1. amorphous SiCN:H dielectric whose H atomic fraction is 21% (represented by Si₄₆N₃₂C₂₆H₂₈), one HCl molecule: r²SCAN+rVV10 (remark: not checked against measurements; the glass is a bond-switching model; for the intact gas, which may also react with the glass; may be too low, as a cell with no path isn't counted; in some cells counted from a lower form of the glass) barrier to diffusion (highest point of the easiest path through the glass, relative to the lowest site, median from one cell) 1.48 eV, barrier to diffusion with zero-point energy (highest point of the easiest path through the glass, relative to the lowest site, median from one cell) 1.48 eV
2. Al₂SiO₅ in non-crystalline form, one He atom, at one supercell's bottleneck, ringed by 3 Al, 2 Si and 5 O atoms and centred 1.78 Å from the nearest atom of the empty host, with a closest He–O contact of 2.06 Å: PBE0-D3(BJ) on r²SCAN+rVV10 geometries (remark: not checked against measurements; a learned potential made the glass; counted from a lower form of the glass) bottleneck energy of the easiest diffusion path through the glass, relative to the most stable site 0.98 eV
3. amorphous SiBCN (hydrogen content 8 at.%, cell composition Si₂₈B₂₄N₅₄C₈H₁₀), one Kr atom: PBE0-D3(BJ) on r²SCAN+rVV10 geometries (remark: not checked against measurements; the glass is a bond-switching model; in some cells counted from a lower form of the glass) median diffusion barrier over 5 cells (highest point on the lowest-barrier path through the glass, relative to the lowest-energy site) 2.32 eV
4. OSG (SiCOH) with one methyl group per three Si atoms (modeled as Si₃₀C₁₀O₅₅H₃₀), one NO molecule, at the bottleneck in one periodic cell, closest contact 2.37 Å between N of the gas and H of the glass, opening centred 1.45 Å from the nearest atom of the undisturbed structure: PBE0-D3(BJ) on r²SCAN+rVV10 geometries (remark: not checked against measurements; the glass is a bond-switching model; the search can miss sites where the gas takes an electron or reacts; a lower site may be missing) bottleneck energy of the easiest diffusion path through the glass, relative to the most stable site 0.64 eV
5. Si₄O₅N₂ in non-crystalline form, one CO molecule, at one supercell's bottleneck, ringed by 6 Si, 1 N and 5 O atoms and centred 1.98 Å from the nearest atom of the empty host, with a closest C–O contact of 2.39 Å: r²SCAN+rVV10 (remark: not checked against measurements; a learned potential made the glass; for the intact gas, which may also react with the glass; a lower site may be missing) bottleneck energy of the easiest diffusion path through the glass, relative to the most stable site 1.83 eV
6. amorphous AlN, one Ne atom, at one cell's bottleneck, in a ring of 4 Al and 4 N atoms, centred 1.85 Å from the nearest atom of the undisturbed glass, closest contact Ne to Al 1.99 Å: r²SCAN on r²SCAN+rVV10 geometries (remark: not checked against measurements; a learned potential made the glass; bonds of the glass change; counted from a lower form of the glass) bottleneck energy of the easiest diffusion path through the glass, relative to the most stable site 2.78 eV
7. Al₂O₃ in non-crystalline form, one Ar atom, at the bottleneck of one cell, in a ring of 6 Al and 6 O atoms, centered 1.42 Å from the nearest atom of the unperturbed glass, shortest contact Ar–Al 2.45 Å: PBE0-D3(BJ) on r²SCAN+rVV10 geometries (remark: not checked against measurements; a learned potential made the glass; bonds of the glass change; counted from a lower form of the glass) bottleneck energy of the easiest diffusion path through the glass, relative to the most stable site 3.04 eV
8. amorphous Si:H at 10 at.% H concentration (cell composition H₁₂Si₁₀₈), one NH3 molecule, bottleneck of one simulation box, all-Si ring of size 12, nearest atom of the unperturbed glass 2.25 Å from the center, minimum guest–host separation r(H···H) = 1.79 Å: r²SCAN on r²SCAN+rVV10 geometries (remark: not checked against measurements; a learned potential made the glass; bonds of the glass change; for the intact gas, which may also react with the glass; another electronic state may be lower; a lower path may be missing; counted from a lower form of the glass) bottleneck energy of the easiest diffusion path through the glass, relative to the most stable site 3.90 eV
9. TiSi₂O₆ in non-crystalline form, one H2 molecule, at one supercell's bottleneck, ringed by 2 Ti, 4 Si and 6 O atoms and centred 1.94 Å from the nearest atom of the empty host, with a closest H–O contact of 2.26 Å: r²SCAN+rVV10 (remark: not checked against measurements; a learned potential made the glass; counted from a lower form of the glass) bottleneck energy of the easiest diffusion path through the glass, relative to the most stable site 0.46 eV
10. Si₂N₂O in non-crystalline form, one Ar atom, at one supercell's bottleneck, ringed by 6 Si, 5 N and 1 O atoms and centred 1.56 Å from the nearest atom of the empty host, with a closest Ar–O contact of 2.23 Å: r²SCAN on r²SCAN+rVV10 geometries (remark: not checked against measurements; a learned potential made the glass; counted from a lower form of the glass) bottleneck energy of the easiest diffusion path through the glass, relative to the most stable site 5.88 eV
11. amorphous InGaZnO4, one H2 molecule, at one cell's bottleneck, in a ring of 2 Ga, 1 In, 2 Zn and 5 O atoms, centred 1.55 Å from the nearest atom of the undisturbed glass, closest contact H to O 1.86 Å: r²SCAN+rVV10 (remark: not checked against measurements; a learned potential made the glass; bonds of the glass change; for the intact gas, which may also react with the glass; the energy may include a settling of the glass) bottleneck energy of the easiest diffusion path through the glass, relative to the most stable site 1.43 eV
12. amorphous sp²-bonded BN, one NH3 molecule, at one cell's bottleneck, in a ring of 9 B and 9 N atoms, centred 2.48 Å from the nearest atom of the undisturbed glass, closest contact H to N 1.96 Å: PBE0-D3(BJ) on r²SCAN+rVV10 geometries (remark: not checked against measurements; the glass is a bond-switching model; for the intact gas, which may also react with the glass; the barrier is only a lower bound for its path; one of the path's saddles is unconfirmed, so the barrier may be too low; a lower path may be missing; counted from a lower form of the glass) bottleneck energy of the easiest diffusion path through the glass, relative to the most stable site 3.88 eV
13. amorphous Ga2O3, one H2O molecule: PBE0-D3(BJ) on r²SCAN+rVV10 geometries (remark: not checked against measurements; a learned potential made the glass; for the intact gas, which may also react with the glass; may be too low, as a cell with no path isn't counted; in some cells the gas reacts beyond the saddle, or one of the path's saddles is unconfirmed, so the barrier may be too low, or a lower site may be missing) barrier to diffusion (highest point of the easiest path through the glass, relative to the lowest site, median from one cell) 2.69 eV